{"formula": "RbCu3S3", "sg": "Pm-3n", "xc": "DFT (r2SCAN)", "crystallographic density D_x [g/cm3]": 4.57, "atomisation energy per atom [eV per atom]": 3.64, "N(E_F) [per eV per atom]": 0.626}
{"formula": "rhombohedral ScNaSe2", "sg": "R-3m, rhombohedral", "xc": "derived from r2SCAN and from the RPA on formation and cohesion (on PBE's orbitals)", "RPA correction to the formation energy [eV per atom]": 0.03}
{"formula": "NbPtBe", "sg": "P-62m", "xc": "DFT (r2SCAN)", "crystallographic density D_x [g/cm3]": 12.01, "atomisation energy per atom [eV per atom]": 5.91, "N(E_F) [per eV per atom]": 0.738}
{"formula": "NbCoSn", "sg": "F-43m", "xc": "DFT (r2SCAN)", "crystallographic density D_x [g/cm3]": 8.62, "energy above the convex hull of competing phases [meV/atom]": -157, "atomisation energy per atom [eV per atom]": 5.11, "measured": "density 8.54 g/cm³ (MgAgAs type, X-ray density)"}
{"formula": "monoclinic Zn3Cs2TeS3", "sg": "Cc, monoclinic", "xc": "r2SCAN+rVV10", "average volume per atom [Å³/atom]": 27.5}
{"formula": "rhombohedral TiFe2Co3O8", "sg": "R-3m, rhombohedral", "xc": "r2SCAN+U", "enthalpy of formation [eV per atom]": -1.87}
{"formula": "tetragonal PdNaK2F6", "sg": "I4/mmm, tetragonal", "case": "bands: r2scan", "xc": "DFT (r2SCAN)", "W (frontier d-orbital bandwidth) [eV]": 1.08, "dominant hopping parameter t for the frontier d bands [eV]": 0.039, "on-site energy spread within the frontier d manifold [eV]": 0.71}
{"formula": "Y2ScAlO6", "sg": "P21/c", "xc": "DFT (r2SCAN)", "enthalpy of formation [eV per atom]": -3.73}
{"formula": "tetragonal SiO2", "sg": "I4/m, tetragonal", "case": "start: r²SCAN", "xc": "GW (G₀W₀@r2SCAN)", "calculated VBM–CBM gap [eV]": 9.75, "measured": "SiO2 (quartz, P3121): band gap 9.0 eV (approximate)"}
{"formula": "triclinic Cr3O8", "sg": "P-1, triclinic", "case": "element: Li", "xc": "r2SCAN+U", "average binding energy of interstitial Li [eV per atom]": 4.99, "average open-circuit voltage (OCV) for Li insertion [V]": 4.99, "volume expansion upon Li insertion [%]": -6.8, "ΔE vs. competing phases (Li-filled host) [meV/atom]": -14, "average lithium insertion voltage [V]": 4.99}
{"formula": "monoclinic Cr2Cd3O6", "sg": "C2/m, monoclinic", "xc": "r2SCAN+U", "magnetic moment [Bohr magnetons per atom]": 0.00}
{"formula": "orthorhombic NiYB2", "sg": "Pnma, orthorhombic", "xc": "DFT (r2SCAN)", "magnetic moment [Bohr magnetons per atom]": 0.00}
{"formula": "TiW2C3", "sg": "P63/mmc", "xc": "DFT (r2SCAN)", "crystallographic density D_x [g/cm3]": 12.14, "atomisation energy per atom [eV per atom]": 7.57, "N(E_F) [per eV per atom]": 0.231}
{"formula": "trigonal GdBrCl", "sg": "P-3m1, trigonal", "xc": "r2SCAN+rVV10", "average volume per atom [Å³/atom]": 27.8}
{"formula": "tetragonal RuGdPO", "sg": "P4/nmm, tetragonal", "xc": "DFT (r2SCAN)", "bulk modulus K [GPa]": 122}
{"formula": "hexagonal BiSc", "sg": "P6_3/mmc, hexagonal", "case": "spin-restricted", "xc": "DFT (r2SCAN)", "average volume per atom [Å³/atom]": 27.7}
{"formula": "melanothallite (Cu2OCl2)", "xc": "DFT (r2SCAN)", "calculated VBM–CBM gap [eV]": 1.08}
{"formula": "orthorhombic CoKIO6", "sg": "Ama2, orthorhombic", "xc": "r2SCAN+U", "remark": "the magnetic order is undecided", "largest atom-resolved magnetic moment [μB]": 0.93, "magnetization [T]": 0.09, "E(lowest non-FM order) − E(FM) [meV per magnetic atom]": 0.0}
{"formula": "tetragonal Mn2LiP2", "sg": "I4/mmm, tetragonal", "xc": "DFT (r2SCAN)", "magnetic moment [Bohr magnetons per atom]": 0.00}
{"formula": "triclinic CuGdLiI5", "sg": "P-1, triclinic", "xc": "DFT (r2SCAN)", "average volume per atom [Å³/atom]": 37.3}
{"formula": "cubic WYBa2O6", "sg": "Fm-3m, cubic", "xc": "DFT (r2SCAN)", "remark": "the magnetic order is undecided", "magnetic moment [Bohr magnetons per atom]": 0.00}
{"formula": "rhombohedral Pb2BaAs2", "sg": "R-3m, rhombohedral", "xc": "r2SCAN+rVV10", "magnetic moment [Bohr magnetons per atom]": 0.00}
{"formula": "K3SbS4", "sg": "I-43m", "xc": "G₀W₀@r2SCAN (with r2SCAN's spin-orbit coupling added)", "calculated direct QP gap (G₀W₀+SOC) [eV]": 4.48, "calculated minimum direct gap minus fundamental gap from G0W0 with spin-orbit coupling [eV]": 0.21}
{"formula": "NaMgN", "sg": "P-421m", "xc": "hybrid DFT (HSE06)", "calculated VBM–CBM gap [eV]": 1.78}
{"formula": "triclinic Sn2GaRbS6", "sg": "P1, triclinic", "xc": "r2SCAN+rVV10", "calculated VBM–CBM gap [eV]": 2.38}
{"formula": "LaHSe", "sg": "P63/mmc", "xc": "HSEsol", "enthalpy of formation [eV per atom]": -1.77}
{"formula": "AgPN2", "sg": "I-42d", "xc": "DFT (r2SCAN)", "calculated VBM–CBM gap [eV]": 2.33}
{"formula": "tetragonal Ti2SiO5", "sg": "I4_1/amd, tetragonal", "case": "gap: HSE06, wavelength: 589, thickness: 500", "xc": "r2SCAN+U with independent particles and HSE06's gap", "electronic contribution to the relative permittivity at the independent-particle level": 3.87}
{"formula": "rhombohedral Ba2Ag2Se3", "sg": "R-3m, rhombohedral", "xc": "r2SCAN+rVV10", "crystallographic density D_x [g/cm3]": 5.97, "atomisation energy per atom [eV per atom]": 4.12}
{"formula": "cubic FeH3", "sg": "Pm-3m, cubic", "xc": "DFT (r2SCAN)", "average volume per atom [Å³/atom]": 4.7}
{"formula": "monoclinic La3Te2I5", "sg": "P2_1/m, monoclinic", "xc": "DFT (r2SCAN)", "enthalpy of formation [eV per atom]": -1.79}
{"formula": "MgZnO2", "sg": "R-3m", "xc": "hybrid DFT (HSE06)", "magnetic moment [Bohr magnetons per atom]": 0.00}